r²SCAN gives AgAuCu [P21/m, no. 11] a resistivity times mean free path along worst axis of 13.7 ×10⁻¹⁶ Ω m². r²SCAN predicts that Ir2PtSn3Y3 [P-62m, no. 189] has a resistivity times mean free path along worst axis of 39.2 ×10⁻¹⁶ Ω m². r2SCAN+rVV10 predicts that PrAgSb2 [P4/nmm] has a resistivity times mean free path along worst axis of 122 ×10⁻¹⁶ Ω m². r2SCAN+rVV10 gives Y8AsTe4Se3 [R-3m] a resistivity times mean free path along worst axis of 48.3 ×10⁻¹⁶ Ω m².